Calculated properties

Si–H bond-breaking reaction in the aqueous acid hydrolysis of SiF$_{3}$-H by H$_{3}$O⁺, 3 further explicit waters, etchant at 1 mol/L, associative path / ωB97M-V/SMD//B3LYP-D4 (remark: this method missed its lab check; probably too high, as the hydronium must stay beside the bond) / gas-phase electronic part of the Gibbs energy barrier at 25 °C 85.5 kJ/mol / continuum solvation part of the Gibbs energy barrier at 25 °C -47.5 kJ/mol / zero-point part of the Gibbs energy barrier at 25 °C 8.5 kJ/mol / thermal enthalpy part of the Gibbs energy barrier at 25 °C -5.9 kJ/mol / entropic (-TΔS) part of the Gibbs energy barrier at 25 °C 64.7 kJ/mol
gaseous Ni(OH)(iPr-amd), name: (N,N'-diisopropylacetamidinato)(hydroxo)nickel / G0W0@ωB97X-D3(BJ)//ωB97X-D3(BJ) (remark: not checked against measurements) / binding energy of occupied level 37 (counted from the highest, with levels of like energy grouped) 15.5 eV / binding energy of occupied level 38 (counted from the highest, with levels of like energy grouped) 16.3 eV / binding energy of occupied level 39 (counted from the highest, with levels of like energy grouped) 16.4 eV / binding energy of occupied level 40 (counted from the highest, with levels of like energy grouped) 16.9 eV / binding energy of occupied level 41 (counted from the highest, with levels of like energy grouped) 17.5 eV / binding energy of occupied level 42 (counted from the highest, with levels of like energy grouped) 18.9 eV
pristine Si(001)(2×1), band of the antisymmetric B-H stretch of BH2 bonded to C and Si (one mode per cell) at the reacting site after the step BH3(g) → BH2* + H* (at the two atoms of one dimer (bare Si and bare C)), 2.4 nm² cell / rev-vdW-DF2 (remark: the product may have lower forms) / harmonic wavenumber 2543 cm-1
gaseous BOCl, name: chlorooxoboron / binary-encounter-Bethe (BEB) theory on G0W0 levels//ωB97X-D3(BJ) (remark: this method missed its lab check) / peak total electron-impact ionization cross section 5.97 Å²
amorphous SiO$_{2}$ with one OH group per six Si atoms (Si$_{36}$O$_{75}$H$_{6}$ model), one Cl2 molecule, at one cell's bottleneck, centred 2.2 Å from the nearest atom of the undisturbed glass, closest contact Cl to H 2.75 Å, at the transition state / r2SCAN+rVV10 (remark: the glass is a bond-switching model) / Bader charge of the molecule 0.01 e / bond length in the molecule 1.976 Å / largest displacement of an atom of the glass 0.99 Å / strain energy of the glass 0.59 eV
diffusion of the pair of substitutional W and a vacancy on Al sites along the Σ5 (210)[001] symmetric tilt grain boundary in L12 Al3Sc / RPBE (remark: not checked against measurements) / migration barrier (along [001]) 1.37 eV / migration barrier (along [1-20]) 1.96 eV / migration barrier in the easiest direction minus the bulk's -0.80 eV / migration barrier in the easiest direction minus the bulk's, plus the segregation energy -1.95 eV
a Ge vacancy with added H near the interface of pseudomorphic Si0.5Ge0.5 on Si(001), 3.5 Å into the Si0.5Ge0.5 from interface 1 / r2SCAN meta-GGA (remark: one site in one model; this method missed its lab check) / Si-H bond length (charge state 0) 1.488 Å / harmonic Si-H stretch wavenumber (charge state 0) 2130 cm-1 / anharmonic Si-H stretch wavenumber (charge state 0) 2023 cm-1 / harmonic Si-D stretch wavenumber (charge state 0) 1533 cm-1 / anharmonic Si-D stretch wavenumber (charge state 0) 1478 cm-1
Si3N4 on the polar faces of Al0.25Ga0.75N, Ga atom (bonded to 3 N at 1.81 to 1.92 Å; 2.3 Å from the defect's centre; 1.5 Å into the Al0.25Ga0.75N from the interface at the N face (000-1) of Al0.25Ga0.75N) at an N vacancy (charge +3; 0.8 Å into the Al0.25Ga0.75N from the interface at the N face (000-1) of Al0.25Ga0.75N) in a stack / HSE06 hybrid DFT (remark: one small model of the interface) / intrinsic-atomic-orbital (IAO) charge of Ga (ground state) 0.87 e
[Rh(NH$_{3}$)$_{5}$(H$_{2}$O)]³⁺ dissolved in water, octahedral, singlet / B3LYP-D4/C-PCM with no outer waters / highest harmonic wavenumber 3792 cm-1
alpha-quartz SiO$_{2}$ (space group P3$_{2}$21, #154), zirconium–hydrogen complex (Zr$_{Si}$–H$_{i}$), net spin 0 μB at charge +1 and 1 μB at charge 0 / HISS (remark: one charge is never the lowest (negative U)) / mass-weighted displacement ΔQ between the charge states (+1/0) 4.07 amu^½ Å / largest displacement of an atom between the charge states (+1/0) 0.41 Å
rutile TiO2 (space group P42/mnm), Tc on Ti's site, charge +2, spin 1/2, about C2 symmetry, nucleus: Ti with 6 O at 1.93 to 2.07 Å, 3.63 Å from the atom with the most spin, mean of 4 alike / HSE06 hybrid DFT (remark: hardly checked against measurements for such a metal) / principal ⁴⁷Ti hyperfine value (smallest in size) -2.45 MHz / principal ⁴⁷Ti hyperfine value (middle in size) -2.48 MHz / principal ⁴⁷Ti hyperfine value (largest in size) -3.63 MHz / core-polarization part of the isotropic ⁴⁷Ti hyperfine coupling 0.33 MHz
free-standing ZrO$_{2}$ slab (parent phase: monoclinic P21/c, orientation: (-111), cation layers: 6), bare, doped with 2 N for O and 1 O vacancy per 44 Å² cell, dopants in the outermost cation layer / r2SCAN+rVV10 (remark: not checked against measurements) / mean change on doping in the bond vectors of cation layer 1 (counted from the face near the dopants) 0.41 Å / mean change on doping in the bond vectors of cation layer 2 (counted from the face near the dopants) 0.07 Å / mean change on doping in the bond vectors of cation layer 3 (counted from the face near the dopants) 0.02 Å / mean change on doping in the bond vectors of cation layer 4 (counted from the face near the dopants) 0.01 Å / mean change on doping in the bond vectors of cation layer 5 (counted from the face near the dopants) 0.00 Å / mean change on doping in the bond vectors of cation layer 6 (counted from the face near the dopants) 0.01 Å